Q: What does rSCAN give for Cs$_3$Cl$_2$Br (space group P$\bar{6}$m2) (under uniaxial strain of +1.6% in the [0001] direction, other dimensions fixed)?
A: The electron effective mass m* is 0.41 m0.

Task: estimate the mTASK result for Ba$_3$HfTiMnO$_9$ (space group P3m1).
Answer: net magnetic moment μ 0.20 Bohr magnetons per atom